Zn4CdS2Te3 in R3m
functional: GGA-PBEsol
elastic stiffness constant C13: 34.26 GPa
elastic stiffness constant C33: 102.7 GPa
elastic stiffness constant C44: 19.83 GPa
Poisson's ratio (Voigt–Reuss–Hill average): 0.315
aggregate compressional wave velocity VP: 4.030 km s⁻¹
transverse acoustic velocity vT in polycrystalline form: 2.093 km s⁻¹

SnZn2SiAs4 in I-42m, (001)-plane biaxial strain: +0.8%
functional: HSE
remark: without LO-TO splitting
ω_max(Γ): 410 cm⁻¹